GeSb₂Te₄(10-11) surface in R-3m, 11.0 Å film | GGA-PBEsol | E_surf 0.3 J/m^2
AlMgY(10-10) surface in P-62m, 6.3 Å film | r²SCAN | WF 3.0 eV
HfInZr₆ in P-6m2, V_Zr× (site 2 of 2), 24-atom cell, from the pure elements | HSE (remark: doubtful: it includes the strain energy of another functional's geometry) | E_form 2.6 eV
FeNbS₅ in P2₁/m, two-dimensional crystal, 1 layer | rVV10 | DOS within ~0.2 eV of E_F 0.440 states/eV per atom | degree of spin polarisation around E_F -60.29 % | maximum site-projected spin moment 1.433 Bohr magnetons
CoMgO₆Y₂ in R-3 | SevenNet-0 (machine-learned potential) (remark: without LO-TO splitting) | maximum zone-center phonon frequency (no LO-TO splitting) 578 cm⁻¹
F₃InO₃Tl₂W in R3 | LDA | heat of formation -2.0 eV atom⁻¹
PdTa in P4/nmm, Ga_Ta, 1 in 16 | HSE | energy of substitution -0.2 eV
rock-salt InP | HSE03 | DOS within ~0.4 eV of E_F 0.425 states/eV per atom
B1 MgSe, S_Se, 1 in 27 | r²SCAN | unit-cell edge length a 5.463 Å | ⟨d⟩ from the doped site to its 6 NNs 2.670 Å | volumetric strain based on volume per atom -0.522 %
Ca₂Ga₂Sr in P4/mbm, Ca_Sr×, 30-atom cell, from the pure elements | PET-MAD-S 1.6 (machine-learned potential) | E_form -0.2 eV
Al₅Co₄Ta(110) surface in P4/mmm, 4.0 Å film | GGA-PBEsol | E_surf 2.4 J/m^2
AgBaBiSe₃ in P2₁/m | HSE | calculated lowest direct band-gap energy E_dir 1.553 eV